Computed values

Q: What does r2SCAN+rVV10 give for a neutral Se vacancy in Cs3Y3HgCd2Se9 (Cmcm)?
A: The net magnetic moment of the vacancy supercell relative to the pristine supercell is 0.00 μB.

Q: What does r2SCAN meta-GGA give for a neutral O vacancy in LiBa3Ir2O9 (P63/mmc)?
A: The net magnetic moment of the vacancy supercell relative to the pristine supercell is 0.00 μB.

Task: estimate the r2SCAN meta-GGA result for a neutral O monovacancy in zincblende cobalt(II) oxide.
Answer: net magnetic moment of the vacancy supercell relative to the pristine supercell 0.00 μB

Q: What does r2SCAN+rVV10 give for a neutral Cd monovacancy in ordered Cd0.25Zn0.75Se (P-43m, cubic)?
A: The net magnetic moment of the vacancy supercell relative to the pristine supercell is 0.00 μB.

Q: What does PBE0 give for a neutral O monovacancy in beta-lithium arsenate?
A: The net magnetic moment of the vacancy supercell relative to the pristine supercell is 0.00 μB.

Task: estimate the r2SCAN+rVV10 result for a neutral Te monovacancy in ordered AgTe0.5Se0.5 (Cm, monoclinic).
Answer: net magnetic moment of the vacancy supercell relative to the pristine supercell 0.00 μB

Task: estimate the r2SCAN+rVV10 result for a neutral Te monovacancy in HfGeTe3 (Pnma, orthorhombic).
Answer: net magnetic moment of the vacancy supercell relative to the pristine supercell 0.00 μB

Q: What does r2SCAN meta-GGA give for a neutral Tm monovacancy in Zn2RuTm3 (P4/mmm, tetragonal) (remark: 4f moments left out)?
A: The net magnetic moment of the vacancy supercell relative to the pristine supercell is 0.00 μB.

Task: estimate the r2SCAN meta-GGA result for a neutral O monovacancy in lithium gallate (Pna21, orthorhombic).
Answer: net magnetic moment of the vacancy supercell relative to the pristine supercell 0.00 μB

Task: estimate the r2SCAN meta-GGA result for a neutral O monovacancy in Dy2BaO4 (Pnma, orthorhombic) (remark: 4f moments left out).
Answer: net magnetic moment of the vacancy supercell relative to the pristine supercell 0.00 μB

Task: estimate the r2SCAN meta-GGA result for a neutral Ti monovacancy in Ti4CN3 (Pm-3m, cubic).
Answer: net magnetic moment of the vacancy supercell relative to the pristine supercell 0.00 μB

Q: What does DFT-LDA give for a neutral Rh vacancy in Ti5VRh6 (Immm)?
A: The net magnetic moment of the vacancy supercell relative to the pristine supercell is 0.00 μB.

Q: What does r2SCAN meta-GGA give for a neutral Ga monovacancy in chalcopyrite silver gallium selenide (I-42d, tetragonal)?
A: The net magnetic moment of the vacancy supercell relative to the pristine supercell is 0.00 μB.

Q: What does r2SCAN meta-GGA give for a neutral S monovacancy in ordered TlTe0.5S1.5 (Pnma, orthorhombic)?
A: The net magnetic moment of the vacancy supercell relative to the pristine supercell is 0.00 μB.

Q: What does r2SCAN+rVV10 give for a neutral Se monovacancy in V4SiSe4S4 (F-43m, cubic)?
A: The net magnetic moment of the vacancy supercell relative to the pristine supercell is 0.00 μB.

Q: What does r2SCAN+rVV10 give for a neutral Se monovacancy in CdI2-type tin diselenide?
A: The net magnetic moment of the vacancy supercell relative to the pristine supercell is 0.00 μB.